Computed values

- AlTaSeS₃ (space group C2/m, No. 12): r2SCAN+D3(BJ) (remark: doubtful: the cell and its end members may not have kept one structure) enthalpy of mixing ΔH_mix from the P2/m end members AlTaS₄ and AlTaSe₄ 1.622 meV/atom